Simulation summary

When Al/Co-terminated CoAl(110) with one outermost Al atom replaced by Sc is calculated with rev-vdW-DF2, the height of Sc above the clean surface's top atoms is 0.30 Å, the displacement of Sc from the lattice site is 0.30 Å, the distance from Sc to the nearest Co is 2.56 Å, the distance from Sc to the nearest Al is 2.91 Å, the Bader charge of Sc is 1.31 e and the largest displacement of a host atom is 0.10 Å.

When the first transition state in the aqueous cleavage of the Al-N bond of Al(NH2)2(NH3)-NHAl(NH2)2(NH3) (a cluster model of AlN) by H3PO4 (3 further explicit waters, etchant at 1 mol/L, a path on which the metal first binds the new group; at this point: Al-O forms) is calculated with B3LYP-D4/C-PCM, the Al-N distance (bond to the leaving group) is 1.938 Å, the magnitude of the imaginary frequency is 81 cm-1, the Al-O distance (forming bond) is 2.971 Å and the angle between the forming bond and the bond to the leaving group is 76 degrees.

When a free-standing rock-salt (Fm-3m) MgO(100) slab with 8 cation layers ((2×2) surface cell of 35 Å², 4 HF adsorbed per side) is calculated with r2SCAN+rVV10 (remark: the same calculation in HSE06 missed its lab check; sensitive to the arrangement of H; the k-mesh can miss a band edge), the ionisation energy (from the bulk band edge, mean of both faces) is 5.48 eV.

We ran rev-vdW-DF2 on the band of the less bonded N-H stretch of hydrogen-bonded NH2 bonded to Hf and Si (one mode per cell) at the reacting site before the step N-H* + N-HfCl3* → (N)2HfCl2* + HCl (earlier: HfCl4 binds at N-H and loses Cl as HCl) on β-Si3N4(0001) surface terminated with 6.0 NH2 and 6.0 NH per nm² (simulation cell of 1.5 nm²) (remark: such values missed their lab check in r2SCAN+rVV10) and found that its harmonic wavenumber is 3364 cm-1.

We ran B3LYP-D4/C-PCM on the fourth transition state in the aqueous cleavage of the Si-N bond of Si(NH2)F2-N(SiH3)2 (a cluster model of silicon nitride) by HF with HCl (3 further explicit waters, etchant at 1 mol/L, its parts already together, associative path; at this point: H transfer) and found that its Si-N distance (bond to the leaving group) is 2.000 Å and its magnitude of the imaginary frequency is 350 cm-1.

We ran HSE06 on O_i in a supercell of m-HfO2(010) between TiN(001) electrode slabs with an added 3.7 O per nm² (inside the monoclinic HfO2 film, 6.7 Å off the outer plane of electrode atoms at interface no. 1, 9.4×10¹³ defects per square centimeter) (remark: one site in one model; a lone defect's would differ; only one void was searched; not checked against measurements) and found that its formation energy at the electrode's Fermi level (against O2 molecules) is -0.84 eV.

When an In atom (bonded to 6 O at 2.13 to 2.42 Å) in amorphous In-Ga-Zn-O (In:Ga:Zn = 2:3:1) (non-defective cell, melt-quench realization 5) is calculated with r²SCAN (remark: such values missed their lab check, which had only other elements; a learned potential made the glass), the quadrupole coupling C_Q of ¹¹⁵In is -102 MHz and the field-gradient asymmetry η is 0.21.

When the (Ni_i–S_Si) defect complex in diamond cubic Si (Fd-3m, cubic) (charge 0, atom: Ni with 1 S at 2.17 Å and 5 Si at 2.29 to 2.60 Å, part of the defect) is calculated with PBEsol ΔSCF on r2SCAN geometries (remark: such values missed their lab check, which had only other elements; one k-point can split like atoms by about 0.3 eV), the core-level Ni 2p binding-energy shift (relative to interstitial Ni at charge 0) is 0.27 eV.

We ran HSE06 on vanadium incorporated on the Ti sublattice in rutile TiO2 (P4_2/mnm, tetragonal) (spin-polarized, total moment 1 μB at charge state 0 and 2 μB at charge state -1) (remark: depends on the cell's size; such values missed their lab check) and found that its relaxation energy (charge 0, from the geometry of charge -1) is 1.03 eV, its Huang Rhys factor (charge 0, from the geometry of charge -1) is 31, its effective phonon energy (charge 0, along the 0/-1 configuration coordinate) is 27 meV, its relaxation energy (charge -1, from the geometry of charge 0) is 1.20 eV, its Huang Rhys factor (charge -1, from the geometry of charge 0) is 43 and its effective phonon energy (charge -1, along the 0/-1 configuration coordinate) is 23 meV.

We ran r²SCAN on an O atom (bonded to 2 Ga and 1 Zn; 3.67 Å from the defect) at interstitial H (charge -1; as H on metal; nearest metals Ga at 1.5 Å, Ga at 2.6 Å, Ga at 2.8 Å, Ga at 3.1 Å and Zn at 3.1 Å) in amorphous Ga-Zn-O with Ga:Zn = 2:1 (remark: such values missed their lab check; a learned potential made the glass; usually not the lowest form at this charge; includes a lasting rearrangement of the glass) and found that its quadrupole coupling C_Q of ¹⁷O is 5.63 MHz and its field-gradient asymmetry η is 0.62.

We ran HSE06 on the (Mn_Ga–Ge_Ga) defect complex in wurtzite GaN (charge +1, spin 2, about C1 symmetry, nucleus: Ga with 4 N at 1.93 to 1.95 Å, 3.21 Å from the atom with the most spin) and found that its quadrupole coupling eQVzz/h of ⁶⁹Ga is 2.84 MHz, its field-gradient asymmetry η is 0.21, its net spin on the atom (in its Voronoi cell) is 0.012 electrons, its net s spin on the atom (in its PAW sphere) is 0.003 electrons, its net p spin on the atom (in its PAW sphere) is 0.005 electrons and its net d spin on the atom (in its PAW sphere) is 0.003 electrons.

We ran r2SCAN+rVV10//rev-vdW-DF2 on the reaction chd* → cyclo[CH2CHCHCHCHCH]* + H* on Mo(110) precovered with 2.3 acac per nm² (1.75 nm² cell, acac: acetylacetonate, chd: 1,3-cyclohexadiene) (remark: the same calculation in rev-vdW-DF2 missed its lab check on clean surfaces' barriers; the layer has a lower arrangement that the search missed; the clean surface's cell may differ in width) and found that its energy of the transition state less that on the clean surface, both relative to the gas is 1.16 eV.

We ran r²SCAN on an H atom (neighbours Ga at 1.68 Å (which has 4 O), Ga at 1.93 Å (3 O); nearest O at 2.58 and 2.60 Å) at an O vacancy holding one H (charge 0; as H on metal; the missing O was bonded to 3 Ga; nearest metals Ga at 1.7 Å, Ga at 1.9 Å, Ga at 2.2 Å, Ga at 3.0 Å and Zn at 3.4 Å) in InGaZnO4 (amorphous, quench rate = 3 K/ps) (remark: a learned potential made the glass; this form is never the stable one in HSE06) and found that its net s spin on the atom (in its PAW sphere) is 0.043 electrons.

We ran r2SCAN+rVV10 on the reaction Zr* + 4 F* + SiCl4(g) → Zr vacancy + ZrF3Cl(g) + SiFCl3(g) at a top Zr atom (originally bonded to 6 F; already out on the surface, 6.4 Å from its lattice site) on fluorinated m-ZrO2(-111), F areal density 18.0 × 10¹⁴ cm⁻² (rebuilt surface, 1.33 nm² simulation cell) (remark: this method missed its lab check on which materials etch; the surface has many rebuilt forms, and lower ones may exist; the surface is metastable, as it has a lower form) and found that its overall reaction energy per atom removed is 2.18 eV.

We ran PBEsol on HSE06 geometries on the (V_C–Be_C) defect complex in C (Fd-3m, cubic) (charge +1, spin 1/2, about Cs symmetry, nucleus: C with 4 C at 1.54 to 1.56 Å, 2.43 Å from the atom with the most spin, mean of 2 alike) (remark: may not be the lowest state of this charge) and found that its isotropic ¹³C hyperfine coupling a is 9.74 MHz, its axial ¹³C hyperfine coupling b (A∥ = a + 2b) is 2.42 MHz and its net spin on the atom (in its Voronoi cell) is 0.018 electrons.

We ran HSE06 on the point defect Ge_Y in cubic Y2O3 (Ia-3, cubic) (Y site surrounded by 6 O atoms averaging 2.28 Å away, m_tot(q = +1) = 0 μB, m_tot(q = 0) = 1 μB) (remark: one charge is never the lowest (negative U); the host also self-traps holes; such energies were too low in their lab check) and found that its vertical emission energy if radiative (hole capture at charge 0) is 1.79 eV.

We ran r2SCAN+rVV10 on wurtzite GaN co-doped with Li (16.7% of cation sites) and Ta (16.7% of cation sites) (fully relaxed, single Ga32Li8Ta8N48 SQS) (remark: not checked against measurements; functionals disagree widely) and found that its electromechanical coupling kt² is 4.4 %.

We ran r2SCAN+rVV10 on a gain peak (mostly the rock of CH3 bonded to C) in the infrared difference spectrum (after less before, reacting groups only, field normal to the surface, 20 cm-1 line width) of the step O-H* + Hf(NEt2)4 → O-Hf(NEt2)3* + HNEt2 on α-cristobalite SiO2(101) with 4.9 single silanols per nm² (1.6 nm² cell) (remark: such values missed their lab check in r2SCAN+rVV10; the product may have lower forms) and found that its harmonic wavenumber is 1102 cm-1.

When the removal of one surface atom as ZrO2(g) on initially bare ZrN(100), after replacing 7.2 N per nm² by 2 O each (cell area 0.84 nm²) is calculated with r2SCAN+rVV10 (remark: not checked against measurements; a rebuilt layer, which a real surface needn't reach; an upper bound), the removal energy (at the easiest site found, with any ligands taken from the surface) is 8.40 eV.

We ran DD-RSH-CAM on the point defect Ca_Y in β-YF3 (remark: a lower state may be missing; a further charge may be stable; this method missed its lab check) and found that its highest stable charge is 1 e and its lowest stable charge is -1 e.

When a C atom (in C5H5Mg; bonded to H, 2 C and Mg; one of 5 alike) of reacted MgCp2 (turned into C10H10ClMg (with Cl from the slab, on Cl and Si)) on (2×1)-reconstructed Si0.5Ge0.5(100) with each dimer atom capped by a single Cl (0.82 nm⁻² coverage) is calculated with PBEsol ΔSCF on r2SCAN+rVV10 geometries (remark: not checked against measurements; one random arrangement of the alloy; other products may be lower), the core-level C 1s binding-energy shift (relative to C bonded to H, 2 C and Mg in gaseous MgCp2) is -0.66 eV.

When the gas-phase dissociation Co(CO)(NO)(NMe3) → Co(NO)(NMe3) + CO is calculated with B2GP-PLYP-D3(BJ)//ωB97X-D3(BJ) (remark: not checked against measurements), the bond dissociation energy at 0 K is 0.96 eV.

We ran HSE06 on r2SCAN+rVV10 geometries on wurtzite ZnO co-doped with Li (8.33% of cation sites) and Y (8.33% of cation sites) (zero external stress, single Zn40Li4Y4O48 SQS cell, concerted ferroelectric switching via layered hexagonal geometry) (remark: not checked against measurements) and found that its switching barrier is 77.5 meV per formula unit.

When a C atom (in C12H29N3Ta; bonded to 3 H and C; one of 7 alike) of the adsorbed product of the step Ta(NtBu)(NEt2)3 → Ta(NtBu)(NEt2)2* + NEt2* on bare TiN(100) (coverage 0.86 per nm²) is calculated with r2SCAN ΔSCF on r2SCAN+rVV10 geometries (remark: its lab check passed, but had no case like this; the product may have lower forms; the hole is probably overscreened in this small cell), the core-level C 1s binding energy (from the Fermi level, calibrated to one measured line) is 285.80 eV.